formula & symmetry & case & theory & remark & maximum zone-center phonon frequency (no LO-TO splitting) [cm^-1] \\
\hline
Pt3Rh & Pm-3m & at 4 GPa & PET-OMAD-S (machine-learned potential) & without LO-TO splitting & 220 \\
rhombohedral PbCsBr3 & R-3c, #167 & +3% biaxial strain parallel to (0001), zero out-of-plane strain & DFT-LDA & without LO-TO splitting & 154 \\
hexagonal Ta3CdB8 & P6/mmm, #191 & - & SevenNet-0 (machine-learned potential) & without LO-TO splitting & 692 \\
rhombohedral BiHgAs & R3m, #160 & - & PET-OMat-S (machine-learned potential) & doubtful: it relaxed to a cell whose proportions differ from the given one's by over 8%; without LO-TO splitting & 197 \\
Na3Sr3AsSb2 & P-62m & - & rVV10 & without LO-TO splitting & 195 \\
tetragonal ZnCo2V & P4/mmm, #123 & shear strain of +4.5% between the [110] and [001] directions & PET-OMat-S (machine-learned potential) & without LO-TO splitting & 273 \\
orthorhombic Cs2P2SO5 & Imm2, #44 & under biaxial strain of -2% in the (001) plane & DFT (r2SCAN) & without LO-TO splitting & 1259 \\
monoclinic TlK2RbCl4 & P2/m, #10 & - & vdW-DF-cx & without LO-TO splitting & 147 \\
cubic GaNaCs2H6 & Fm-3m, #225 & - & DFT-LDA & without LO-TO splitting & 1405 \\
tetragonal CuAu4Si & P4/mmm, #123 & - & DFT (PBEsol) & without LO-TO splitting & 257 \\
monoclinic InOsOCl4 & C2/m, #12 & - & r2SCAN+rVV10 & without LO-TO splitting & 844 \\
rhombohedral Sc2SiTe & R-3m, #166 & - & HSE03+SOC & without LO-TO splitting & 317 \\
NbW3 & P4/mmm & - & DFT (PBEsol) & without LO-TO splitting & 262 \\
MgTaPt2 & P4/mmm & - & PET-OMAD-S (machine-learned potential) & without LO-TO splitting & 279 \\
tetragonal Zn3Mg2Ca & P4/mmm, #123 & - & MACE-MPA-0 (machine-learned potential) & without LO-TO splitting & 196 \\
monoclinic Zn2Hg2STe3 & Pm, #6 & under an applied pressure of 4 GPa & DFT (r2SCAN) & without LO-TO splitting & 268 \\
orthorhombic Mn3V6Ti2Hf & Immm, #71 & under biaxial strain of -3.6% in the (001) plane & PET-OMat-S (machine-learned potential) & without LO-TO splitting & 315 \\
In3AuBi4 & I-42m & on the lattice of In3AuSb4 & PET-OMAD-S (machine-learned potential) & without LO-TO splitting & 165 \\
tetragonal Au2ZrSr & P4/mmm, #123 & - & AM05 & without LO-TO splitting & 156 \\
MgYIr2Ga2 & P-3m1 & - & hybrid DFT (HSE06) & without LO-TO splitting & 313 \\
hexagonal NbS & P-6m2, #187 & - & optB88-vdW & without LO-TO splitting & 355 \\
tetragonal TiRb2Cl4Br2 & I4/mmm, #139 & under biaxial strain of +2.4% in the (001) plane & DFT (r2SCAN) & without LO-TO splitting & 326 \\
BaCu3O4 & Cmmm & +1.5% uniaxial strain along [001] & DFT (r2SCAN) & without LO-TO splitting & 597 \\
monoclinic Lu3YSb2S2 & Cm, #8 & - & SevenNet-0 (machine-learned potential) & without LO-TO splitting & 246 \\
tetragonal PdNi3 & I4/mmm, #139 & in the Pt3Pd lattice & DFT (r2SCAN) & without LO-TO splitting & 131 \\
rhombohedral BiCsSTe & R3m, #160 & - & GAM & without LO-TO splitting & 184 \\
Li2BeSnSe4 & I-4 & - & PET-OMAD-S (machine-learned potential) & without LO-TO splitting & 479 \\
orthorhombic VMgO3 & Cmcm, #63 & - & PET-OMat-S (machine-learned potential) & without LO-TO splitting & 950 \\
hexagonal CdNaP & P6_3/mmc, #194 & - & PBEsol+D3(BJ) & doubtful: it relaxed to a cell whose proportions differ from the given one's by over 8%; without LO-TO splitting & 300 \\
tetragonal Al3In2P5 & I-4m2, #119 & under an applied pressure of 3 GPa & DFT (r2SCAN) & without LO-TO splitting & 467 \\
cubic VAu3Te4 & P-43m, #215 & - & DFT (r2SCAN) & without LO-TO splitting & 245 \\
trigonal TaSnTiSe6 & P3m1, #156 & +2% biaxial strain parallel to (10-10), zero out-of-plane strain & rVV10 & without LO-TO splitting & 259 \\